First-principles data

Calculations on a Si dangling bond (backed by three Si) (charge 0; spin moment 1 μB; 0.6 Å into the Si from the interface; nearest its centre are Si at 0.0 Å, Si at 2.3 Å and Si at 2.3 Å) in a stack of HfSiO4 on Si(001) with PBEsol on HSE06 geometries (remark: atoms' shifts narrowly missed their lab check; one small model of the interface) yield a defect-induced Si 2p core-level binding-energy shift without final-state effects, for an individual atom 0.0 Å from the defect centre of 0.21 eV, a defect-induced initial-state Si 2p binding-energy shift averaged over 2 atoms 2.3 Å from the defect center of 0.06 eV, a defect-induced Si 2p core-level binding-energy shift without final-state effects, for an individual atom 2.4 Å from the defect centre of 0.00 eV, a defect-induced O 1s core-level binding-energy shift without final-state effects, for an individual atom 3.3 Å from the defect centre of -0.01 eV, a defect-induced Si 2p core-level binding-energy shift without final-state effects, for an individual atom 3.4 Å from the defect centre of 0.06 eV and a defect-induced Si 2p core-level binding-energy shift without final-state effects, for an individual atom 3.5 Å from the defect centre of 0.04 eV.

With ωB97M-V//ωB97X-D3(BJ), we obtain for the gas-phase dissociative electron attachment e⁻ + InMe(SiH3) → InMe + SiH3⁻ (remark: not checked against measurements) a thermodynamic energy threshold E_thr at 0 K of -0.32 eV.

Calculations on the reactant complex of the gas-phase oxygen transfer WO3 + CO → WO2 + CO2 (in the singlet electronic state) with PBE0-D3(BJ)//ωB97X-D3(BJ) (remark: not checked against measurements) yield an enthalpy at 298 K with respect to the infinitely separated reactants of -142.7 kJ/mol.

With r²SCAN, we obtain for an In atom (bonded to 6 O at 2.09 to 2.37 Å) in amorphous-phase InGaZnO₄ (no defects, quench #4) (remark: such values missed their lab check, which had only other elements; a learned potential made the glass) a C_Q (e²qQ/h) of ¹¹⁵In of 230 MHz and an EFG asymmetry parameter η of 0.63.

Calculations on a surface Ga atom (bonded to 3 As, and to S of the adsorbate; 0.4 Å below the adsorbate-free surface's top heavy atom) beside intact adsorbed EtSH on clean GaAs(110) (coverage = 0.74/nm2) with PBEsol ΔSCF on r2SCAN+rVV10 geometries (remark: its lab check passed, but had no case like this) yield a Ga 2p3/2 BE shift from the substrate signal of 0.08 eV.

Calculations on the reaction Ge-H* + BCl3 → Ge-Cl* + BHCl2 on Si₀.₅Ge₀.₅(100)-(2×1) slab with one H adsorbed on each atom of the surface dimers (cell footprint 1.22 nm²) with rev-vdW-DF2//r2SCAN+rVV10 (remark: not checked against measurements; one random arrangement of the alloy) yield a final-state energy with products adsorbed, relative to reactants at infinite separation of -0.35 eV, an E(separated products) − E(separated reactants) of -0.10 eV and a desorption energy of the gaseous by-product of 0.25 eV.

Calculations on trimethoxy(propyl)silane adsorbed on bare Mo(110) (1.12 nm² cell) with transition-state theory on r2SCAN+rVV10 (remark: the adsorbed molecule has a nearly broken bond) yield an activation energy for molecular desorption from the Arrhenius equation at 250 °C of 1.98 eV, a log₁₀ of the Arrhenius prefactor for desorption of the intact molecule, in s⁻¹, at 250 °C of 21.5, a log10 of the molecular desorption rate constant in s⁻¹ at 150 °C of -2.1, a log10 of the molecular desorption rate constant in s⁻¹ at 250 °C of 2.4, a log10 of the molecular desorption rate constant in s⁻¹ at 350 °C of 5.5 and a log10 of the molecular desorption rate constant in s⁻¹ at 450 °C of 7.6.

Calculations on an I atom (bonded to Si) of intact adsorbed SiH2I2 on β-Si₃N₄(0001) termination carrying 6.0 NH₂ + 6.0 NH per nm² (coverage = 0.67/nm2) with PBEsol ΔSCF on r2SCAN+rVV10 geometries (remark: its lab check passed, but had no case like this) yield an I 3d5/2 core-electron binding energy (CEBE) from the adsorbate-free substrate's vacuum level on a scale anchored to one measured line of 623.90 eV.

Calculations on the reaction O-H* + HfCp2Cl2 → O-Hf(C5H5)Cl2* + CpH (HfCp2Cl2 = dichlorobis(cyclopentadienyl)hafnium) at a full inhibitor layer of (dimethylamino)trimethylsilane (bound by SiMe3(NMe2) + H* → SiC3H9* + C2H7N; 2.8 per nm²), less one molecule per cell, on amorphous SiO₂ with 4.1 OH/nm² (cell footprint 1.45 nm²) with r2SCAN+rVV10 (remark: not checked against measurements; one patch of a glass that a learned potential made; the slab has a lower form) yield a saddle-point energy relative to the isolated reactants of 1.20 eV, an activation barrier from the adsorbed state of 2.04 eV, a transition-state energy difference between the inhibited and uninhibited surfaces (inhibited − uninhibited, each at its best site) of 1.12 eV, a final-state energy with products adsorbed, relative to reactants at infinite separation of 0.09 eV and an E(separated products) − E(separated reactants) of 0.10 eV.

Calculations on C_O in the TiN(001)/m-ZrO₂(010)/TiN(001) stack (3.1 Å from the electrode's outer plane at interface 1, in the monoclinic ZrO2, at a site bonded to 1 Ti + 2 Zr, 9.2×10¹³ per cm²) with LAK (remark: one site in one model; the defect moves or rebonds away from this site) yield a number of electrons donated to the metal gate by the defect, Bader partitioning of -0.62 and a q_B(C), the net Bader charge of -1.86 e.

With r2SCAN+rVV10, we obtain for wurtzite GaN with 25% Zn and 25% Ti on the cation sublattice (unstressed single-domain crystal, disorder represented by a single Ga₂₄Zn₁₂Ti₁₂N₄₈ quasirandom cell) (remark: not checked against measurements) a piezoelectric stress constant e33 of 1.05 C/m2, a piezoelectric stress constant e31 of -0.39 C/m2, a piezoelectric stress constant e15 of -0.21 C/m2 and an effective piezoelectric stress coefficient e31,f of a clamped film of -0.82 C/m2.

Calculations on the gas-phase reaction Sn(NH2)2 → Sn(NH2) + NH2 with a collision-limit estimate on r2SCAN-D4//PBE0-D3(BJ) (remark: not checked against measurements) yield an upper-bound log10 k(p→∞) at 200 °C, with k in s⁻¹ of -15.9, an upper-bound log10 k(p→∞) at 300 °C, with k in s⁻¹ of -10.1 and an upper-bound log10 k(p→∞) at 400 °C, with k in s⁻¹ of -6.1.

Calculations on thermal ABC-type ALD of IrAl (A = IrF₆, B = AlCl₃, C = H₂) on Al/Ir-terminated IrAl(110) (doses: 10 Pa for 2 s then 100 Pa for 10 s then 100 Pa for 10 s, with 5 s purges) with a mean-field microkinetic model on rev-vdW-DF2 (worse than guessing on published processes) (remark: this model missed its lab check; saturation is unsure, as dense layers rebuild the surface; by-products leave only because the model's crowding weakens their binding; self-limited growth, off the film's composition) yield a net areal density of Al atoms added per cycle at 300 °C of 0.00 atoms/nm², a net areal density of Ir atoms added per cycle at 300 °C of 0.32 atoms/nm², a net areal density of Al atoms added per cycle at 400 °C of 0.00 atoms/nm² and a net areal density of Ir atoms added per cycle at 400 °C of 1.7 atoms/nm².

With optB88-vdW//r2SCAN+rVV10, we obtain for trichloro(cyclopentadienyl)hafnium adsorbed on a full inhibitor layer of butanethiol (bound by BuSH → C4H9* + S* + ½ H2; 2.7 per nm²), less one molecule per cell, on bare (110) face of tungsten (cell footprint 1.48 nm²) (remark: not checked against measurements) a molecular adsorption energy, E(surface + molecule) − E(surface) − E(molecule) of -1.65 eV.

Calculations on N in an interstitial position (Nᵢ) in 4H-silicon carbide in P6₃mc (4H polytype, charge -1, atom: C with 1 N at 1.43 Å and 3 Si at 1.84 Å, 1.4 Å from the defect) with r2SCAN ΔSCF (remark: such values missed their lab check) yield a C 1s binding energy shift with respect to the corresponding site in the pristine bulk of -0.27 eV, a C 1s core-level binding energy shift relative to the average over C sites in the perfect crystal of -0.24 eV, an initial-state term of ΔE_B(C 1s) (defective minus perfect crystal, same site) of -0.39 eV and a final-state relaxation contribution to the C 1s BE shift from the perfect-lattice value at the same site of 0.12 eV.

Calculations on a C atom (in C10H24MoN3; bonded to 3 H and C; 3.7 Å above the adsorbate-free surface's top heavy atom; one of 3 alike) of the adsorbed product of the step O-H* + Mo(NtBu)2(NMe2)2 → O-Mo(NtBu)2(NMe2)* + HNMe2 on hydroxylated (-111) face of monoclinic-phase HfO₂ bearing 2.3 terminal and 2.3 bridging OH groups per square nanometer (coverage = 0.76/nm2) with r2SCAN on r2SCAN+rVV10 geometries (remark: the product may have lower forms) yield a Bader charge on C in the ground state of 0.01 e, a Q_Bader of C (final state, incl. core-hole charge) of -1.06 e, a ΔN_Bader of the adsorbate (core-hole state minus ground state, overestimates charge transfer) of 0.17 and a highest minus lowest initial-state C 1s core-level shift (CLS) among like atoms of 0.10 eV.